Simulation summary

Compound	Symmetry	Case	Method	Remark	Result
monoclinic HfO2	P21/c	N on O's site next to Si on Hf's site, charge 0, spin 1/2, on the O site with 4 Hf at a mean 2.20 Å, about C1 symmetry, nucleus: O with 3 Hf at 2.06 to 2.15 Å, 2.39 Å from the atom with the most spin	DD-PBE0 on HSE06 geometries	this charge is never the stable one	isotropic part of the ¹⁷O hyperfine tensor -49.9 MHz; electron–nuclear dipolar coupling constant T for ¹⁷O (A∥ = A_iso + 2T) -25.5 MHz; CQ(¹⁷O) -1.31 MHz; spin density integrated over the atom's Voronoi cell 0.151 electrons
monoclinic ZrO2	P21/c	Fe on Zr's site, charge +2, spin 3, about C1 symmetry, nucleus: O with 1 Fe at 1.94 Å and 3 Zr at 2.26 to 2.73 Å, 1.94 Å from the atom with the most spin	DD-PBE0 on HSE06 geometries	-	isotropic part of the ¹⁷O hyperfine tensor -6.53 MHz; electron–nuclear dipolar coupling constant T for ¹⁷O (A∥ = A_iso + 2T) -3.42 MHz; CQ(¹⁷O) -3.26 MHz; spin density integrated over the atom's Voronoi cell 0.163 electrons
α-quartz SiO2	P3221	Hf on Si's site next to interstitial H, charge 0, spin 1/2, about C1 symmetry, nucleus: O with 2 Si at 1.61 Å, 2.46 Å from the atom with the most spin	r2SCAN on HSE06 geometries	this charge is never the stable one; in a test radical the isotropic part was over 25% off the all-electron value	isotropic part of the ¹⁷O hyperfine tensor -18.6 MHz; electron–nuclear dipolar coupling constant T for ¹⁷O (A∥ = A_iso + 2T) -3.18 MHz
ordered Hf0.5Zr0.5O2	Pc	substitutional Cu on the Hf site, polar orthorhombic phase, Hf and Zr in alternate (001) planes, charge 0, spin 3/2, about C1 symmetry, nucleus: O with 1 Cu at 1.96 Å and 2 Zr at 2.03 to 2.15 Å, 1.96 Å from the atom with the most spin	DD-PBE0 on HSE06 geometries	a lower, rearranged state exists	isotropic part of the ¹⁷O hyperfine tensor -18.6 MHz; electron–nuclear dipolar coupling constant T for ¹⁷O (A∥ = A_iso + 2T) -11.9 MHz; CQ(¹⁷O) -5.17 MHz; spin density integrated over the atom's Voronoi cell 0.214 electrons
diamond-cubic Ge	Fd-3m	vacancy of Ge next to interstitial O, at the measured lattice, charge -1, spin 1/2, about Cs symmetry, nucleus: O with 2 Ge at 1.84 Å, part of the defect, 2.89 Å from the atom with the most spin	r2SCAN on HSE06 geometries	probably depends on the cell's size; sensitive to the k-mesh; rough, as it's sensitive to the k-mesh; in a test radical the isotropic part was over 25% off the all-electron value	isotropic part of the ¹⁷O hyperfine tensor -11.1 MHz; electron–nuclear dipolar coupling constant T for ¹⁷O (A∥ = A_iso + 2T) -3.20 MHz
α-alumina	R-3c	H in an interstitial position, charge 0, spin 1/2, about S6 symmetry, nucleus: O with 4 Al at 1.85 to 1.97 Å, 4.23 Å from the atom with the most spin, mean of 6 alike	HSE06	this charge is never the stable one	isotropic part of the ¹⁷O hyperfine tensor -1.44 MHz; electron–nuclear dipolar coupling constant T for ¹⁷O (A∥ = A_iso + 2T) -0.32 MHz; CQ(¹⁷O) 2.33 MHz; EFG asymmetry (Vxx − Vyy)/Vzz 0.57; spin density integrated over the atom's Voronoi cell 0.002 electrons; Np↑ − Np↓ in the atom's PAW sphere 0.001 electrons
IGZO (InGaZnO4)	P2/m	substitutional Tc on the Ga site, Ga and Zn ordered in rows, charge +2, spin 1, about Cs symmetry, nucleus: O with 1 Tc at 1.78 Å and 2 Zn at 2.09 Å, 1.78 Å from the atom with the most spin	r2SCAN on HSE06 geometries	in a test radical the isotropic part was over 25% off the all-electron value	isotropic part of the ¹⁷O hyperfine tensor -7.49 MHz; electron–nuclear dipolar coupling constant T for ¹⁷O (A∥ = A_iso + 2T) -11.4 MHz
hafnium silicate (HfSiO4)	I41/amd	O vacancy neighboring the Si vacancy, charge -3, spin 1/2, about Cs symmetry, nucleus: O with 1 Si at 1.60 Å and 2 Hf at 2.11 to 2.25 Å, 5.74 Å from the atom with the most spin	DD-PBE0 on HSE06 geometries	-	isotropic part of the ¹⁷O hyperfine tensor -13.6 MHz; electron–nuclear dipolar coupling constant T for ¹⁷O (A∥ = A_iso + 2T) -0.98 MHz; CQ(¹⁷O) -2.78 MHz; spin density integrated over the atom's Voronoi cell 0.007 electrons
β-gallium oxide	-	substitutional P on the O site, charge +2, spin 1/2, on the O site with 3 Ga at a mean 1.91 Å, about C1 symmetry, nucleus: O with 3 Ga at 1.85 to 1.95 Å, 2.76 Å from the atom with the most spin	DD-PBE0 on HSE06 geometries	this charge is never the stable one	isotropic part of the ¹⁷O hyperfine tensor -18.7 MHz; electron–nuclear dipolar coupling constant T for ¹⁷O (A∥ = A_iso + 2T) -6.59 MHz; CQ(¹⁷O) 4.81 MHz; spin density integrated over the atom's Voronoi cell 0.043 electrons
c-indium oxide	-	substitutional Cu on the In site, charge -1, spin 1/2, on the In site with 6 O at a mean 2.19 Å, about C2 symmetry, nucleus: O with 1 Cu at 1.99 Å and 3 In at 2.18 to 2.21 Å, 1.99 Å from the atom with the most spin, mean of 2 alike	PBEsol on HSE06 geometries	-	isotropic part of the ¹⁷O hyperfine tensor -41.2 MHz; electron–nuclear dipolar coupling constant T for ¹⁷O (A∥ = A_iso + 2T) -17.2 MHz; CQ(¹⁷O) 1.95 MHz; spin density integrated over the atom's Voronoi cell 0.107 electrons